rhombohedral Mg6Ga5N (R-3c), Al(Ga) (10-fold site), substituted fraction x = 1/10 / r²SCAN+SOC / density of states within about 0.4 eV of the Fermi level 0.257 states/eV per atom
monoclinic Ag2CdGeSeTe3 (Cm) / DFT (PBEsol) / volume 29.6 Å³ per atom
monoclinic Mo3Al8 (C2/m) / DFT (LDA) (remark: doubtful: it includes the strain energy of another functional's geometry) / formation energy -0.33 eV per atom
Pb2GeTeSe2 (C2/m) / DFT (r2SCAN) / volume 28.5 Å³ per atom
hexagonal La2Cu3Si (P63/mmc), (10-10) facet, 9.5 Å slab / DFT (r2SCAN) / mean distance to the nearest neighbour 2.651 Å / distance between the film's outermost nuclei 8.280 Å / shortest distance between two atoms 2.449 Å
cubic LiBa4Ta3O12 (Im-3m), v(Ta)[0], vs. pure elements, 40 atoms/cell / r²SCAN+D3(BJ)-ATM / formation energy 17.34 eV
hexagonal Sc2AsSe (P63/mmc) / DFT (LDA) / density of states within about 0.4 eV of the Fermi level 0.442 states/eV per atom
tetragonal MgHf2Pd9 (P4/mmm), Zn(Pd) (site 2 of 4), substituted fraction x = 1/18 / DFT (r2SCAN) / density of states within about 0.4 eV of the Fermi level 0.253 states/eV per atom